DFT results

crystal & space group & case & theory & remark & result \\
\hline
InAsS$_{3}$Se & No. 1 & - & DFT-LDA & - & reciprocal of the direction-averaged inverse hole effective mass 0.882 m_e \\
InAlS$_{3}$ & No. 194 & -1% biaxial strain in the (10-10) plane & GGA-PBEsol & doubtful & reciprocal of the direction-averaged inverse hole effective mass 0.685 m_e \\
ScInTa$_{2}$O$_{8}$ & No. 3 & - & vdW-DF & doubtful & reciprocal of the direction-averaged inverse hole effective mass 2.836 m_e \\
strontium peroxide & No. 139 & at 6 GPa & MVS & doubtful & reciprocal of the direction-averaged inverse hole effective mass 2.265 m_e \\
CsGaSe$_{3}$ & No. 9 & - & r²SCAN & - & reciprocal of the direction-averaged inverse hole effective mass 1.517 m_e \\
C20Br14N4 & P-1 & at 3 GPa & rVV10 & doubtful & reciprocal of the direction-averaged inverse hole effective mass 1.803 m_e \\
ordered Si$_{1.5}$Ge$_{0.5}$C & No. 36 & +0.5% uniaxial strain along [100] & GLLB-SC & - & reciprocal of the direction-averaged inverse hole effective mass 0.640 m_e \\
anti-Ruddlesden–Popper Ca$_{4}$As$_{2}$O & No. 139 & +1.5% biaxial strain in the (100) plane, other dimensions held & vdW-DF-cx & - & reciprocal of the direction-averaged inverse hole effective mass 0.314 m_e \\
C$_{3}$H$_{5}$N$_{3}$O$_{8}$ & No. 36 & - & DFT-LDA & doubtful & reciprocal of the direction-averaged inverse hole effective mass 7.526 m_e \\
nickel orthosilicate & No. 227 & +1% biaxial strain in the (001) plane & GGA-PBEsol & doubtful & reciprocal of the direction-averaged inverse hole effective mass 1.456 m_e \\
RbAgSiBr$_{6}$ & No. 149 & - & PBEsol+D3(BJ) & doubtful & reciprocal of the direction-averaged inverse hole effective mass 2.635 m_e \\
In2Ga3P5 & Imm2 & +0.8% biaxial strain in the (100) plane & r²SCAN & - & reciprocal of the direction-averaged inverse hole effective mass 0.236 m_e; E(ε) − E(0) 1.513 meV/atom; average in-plane stress (tensile positive) 1.344 GPa \\
monoclinic carbon tetrabromide & - & at 2 GPa & r2SCAN+D3(BJ) & - & reciprocal of the direction-averaged inverse hole effective mass 4.476 m_e \\
Hg2TlAlCl4 & Cm & - & AM05 & doubtful: it relaxed to a cell whose proportions differ from the given one's by over 8% & reciprocal of the direction-averaged inverse hole effective mass 0.247 m_e \\
ordered BiIn$_{0.5}$Ga$_{0.5}$CO & No. 156 & - & WC & - & reciprocal of the direction-averaged inverse hole effective mass 0.289 m_e \\
C$_{6}$H$_{11}$NO$_{2}$ & No. 33 & at 6 GPa & r2SCAN+D3(BJ) & doubtful & reciprocal of the direction-averaged inverse hole effective mass 1.634 m_e \\
Na3Mn2BiO6 & C2 & +2.25% biaxial strain in the (001) plane & r²SCAN & doubtful & reciprocal of the direction-averaged inverse hole effective mass 1.971 m_e; E(ε) − E(0) 9.200 meV/atom \\
Zn$_{2}$Pb$_{2}$GeO$_{8}$ & No. 12 & on the lattice of Zn2Sn2GeO8 & r²SCAN & doubtful & reciprocal of the direction-averaged inverse hole effective mass 3.893 m_e \\
ordered CdSe$_{0.5}$Te$_{0.5}$ & No. 115 & +2% uniaxial strain along [100] & GGA-PBEsol & - & reciprocal of the direction-averaged inverse hole effective mass 0.129 m_e; E(ε) − E(0) 1.504 meV/atom; σ$_{uniaxial}$ (tensile > 0) 0.823 GPa \\
Cs$_{2}$MgBr$_{2}$Cl$_{2}$ & No. 139 & - & GGA-PBEsol & - & reciprocal of the direction-averaged inverse hole effective mass 1.758 m_e \\
TlGaF$_{6}$ & No. 148 & +3% biaxial strain in the (0001) plane, other dimensions held & GGA-PBEsol & doubtful & reciprocal of the direction-averaged inverse hole effective mass 3.006 m_e \\
Ge$_{2}$Bi$_{2}$S$_{2}$Te$_{3}$ & No. 160 & -1.6% biaxial strain in the (0001) plane & rev-vdW-DF2 & - & reciprocal of the direction-averaged inverse hole effective mass 0.407 m_e; E(ε) − E(0) 3.710 meV/atom; average in-plane stress (tensile positive) -1.290 GPa \\
wurtzite beryllium selenide & - & - & GGA-PBEsol & - & reciprocal of the direction-averaged inverse hole effective mass 0.439 m_e \\
TiGeO4 & Cmmm & - & r²SCAN & - & reciprocal of the direction-averaged inverse hole effective mass 1.673 m_e \\
C$_{14}$N$_{2}$H$_{6}$TeSe & No. 1 & - & PBEsol+D3(BJ) & doubtful & reciprocal of the direction-averaged inverse hole effective mass 0.572 m_e \\
MgPb$_{3}$S$_{3}$Se & No. 160 & - & BLYP & - & reciprocal of the direction-averaged inverse hole effective mass 0.234 m_e \\
C$_{10}$H$_{4}$N$_{2}$S$_{2}$ & No. 2 & at 2 GPa & rVV10 & - & reciprocal of the direction-averaged inverse hole effective mass 1.466 m_e \\
CaMgLa$_{2}$O$_{5}$ & No. 71 & - & PBEsol+D3 & doubtful & reciprocal of the direction-averaged inverse hole effective mass 1.311 m_e \\
C$_{5}$H$_{4}$N$_{2}$O$_{3}$Se$_{2}$ & No. 2 & - & DFT-LDA & - & reciprocal of the direction-averaged inverse hole effective mass 2.211 m_e \\
C$_{10}$H$_{8}$I$_{2}$N$_{2}$Pt & No. 15 & at 4 GPa & HSE06+D3(BJ) & doubtful & reciprocal of the direction-averaged inverse hole effective mass 1.959 m_e \\
strontium hafnate & No. 63 & -2% uniaxial strain along [100] & GGA-PBEsol & - & reciprocal of the direction-averaged inverse hole effective mass 2.333 m_e; E(ε) − E(0) 2.212 meV/atom; σ$_{uniaxial}$ (tensile > 0) -1.609 GPa \\
strontium pyroniobate & No. 36 & -3% biaxial strain in the (001) plane & GGA-PBEsol & doubtful: the cell isn't fully relaxed & reciprocal of the direction-averaged inverse hole effective mass 2.346 m_e; E(ε) − E(0) 14.95 meV/atom; average in-plane stress (tensile positive) -5.338 GPa \\